Computed values

| Compound | Space group | System | Functional | Remark | Result |
|---|---|---|---|---|---|
| strontium platinum phosphide SrPtP6 | #12 | - | GGA-PBEsol | - | E_form -0.5 eV atom⁻¹ |
| C4H9N7 | #11 | under 8 GPa pressure | HSEsol | - | electron effective mass m* 2.15 m_0 |
| rubidium calcium zinc sulfide Rb2CaZn2S4 | #12 | - | r²SCAN | - | Hill shear modulus 20.38 GPa; Hill Young's modulus E_H 50.78 GPa; Poisson's ratio (Voigt–Reuss–Hill average) 0.246; polycrystalline P-wave velocity 4.180 km/s; v_t (polycrystal) 2.426 km/s |
| ordered Ge0.75Si0.25 | #11 | biaxial ε_∥ = -2%, (001) plane | CHGNet 0.3.0 (machine-learned potential) | without LO-TO splitting | highest Γ-point phonon frequency 468 cm⁻¹ |
| barium vanadium oxide BaVO3 | #221 | uniaxially strained by +3% along [111] | WC | - | computed energy gap 0.0 eV |
| lithium iron selenide LiFeSe2 | #141 | - | WC | - | DOS within ~0.2 eV of E_F 0.963 states/eV per atom; spin polarization near the Fermi level -68.89 %; highest spin magnetic moment among all atomic sites 2.352 μB |
| iron indium gallium selenide Fe2InGa3Se8 | #5 | spin-polarized, FM | HSE | - | magnetic moment 0.6 μB per atom |
| NbMo2Se4Te2 | P3m1 | - | HSE06+D3(BJ) | doubtful: it includes the strain energy of another functional's geometry | E_form -0.6 eV atom⁻¹ |
| HgCuGe2P3As | #1 | - | PET-OMat-S (machine-learned potential) | - | volume 22 A^3/atom |
| Ti5Cr3 | P4/mmm | - | PET-OMat-S (machine-learned potential) | without LO-TO splitting | highest Γ-point phonon frequency 264 cm⁻¹ |
| Mn-Fe-Pt compound MnFe4Pt3 | #6 | biaxial ε_∥ = +1%, (001) plane | HSE | - | computed energy gap 0.0 eV |
| Pt5AgP | P4/mmm | - | MS1 | - | DOS within ~0.2 eV of E_F 0.756 states/eV per atom |